First-principles data

PBEsol predicts that Sc2Zr10Ga4C7Br [R-3m, no. 166] has a shear modulus of 95 GPa and a Young's modulus of 232 GPa.
r2SCAN predicts that SnIr3Te5 [P2/m, no. 10] has a formation energy of -0.35 eV/atom.
r2SCAN predicts that Ag2CdSiSeS3 [Cm] (remark: no self-trapped carrier was found) has a hole self-trapping energy of 0.00 eV.
r2SCAN predicts that HgZr3N2 [P63/mmc, no. 194] has a density of 8.93 g/cm³, a cohesive energy of 5.90 eV/atom and a states at Fermi level of 0.232 per eV per atom.